LAK predicts that La3BiIn4O12 (Pm) (remark: doubtful: it includes the strain energy of another functional's geometry) has an enthalpy of mixing ΔH_mix from the Pnma end members BiInO3 and LaInO3 of 1.974 meV atom⁻¹.